PBEsol gives the band of the Si-O stretch of O bonded to Ru and Si (mixed with the bend of CH bonded to two C and Ru; C-C stretch of CH bonded to two C and Ru; 2 modes per cell) at the reacting site before the step O-Ru(C5H5)* + H2O → O-Ru(OH)* + CpH (earlier: RuCp2 binds at O-H and loses Cp as CpH) on (101) surface of α-cristobalite SiO2 with 4.9 Q³ silanols/nm² (1.6 nm² per periodic cell) (remark: not checked against measurements) an IR intensity per cell with the field normal to the surface of 160 km/mol.
r2SCAN+rVV10 predicts that the band of the rock of CH3 bonded to N (mixed with the antisymmetric N-C stretch of CH3 bonded to N; the 4th highest in wavenumber of 4 such; one mode per cell) at the reacting site after the step N-H* + SiMe2(NMe2)2 → N-SiMe2(NMe2)* + HNMe2 on β-Si3N4(0001) with surface densities of 6.0 nm⁻² for NH2 and 6.0 nm⁻² for NH (1.5 nm² per periodic cell) (remark: not checked against measurements; the product may have lower forms) has an IR intensity per cell with the field normal to the surface of 0.3 km/mol.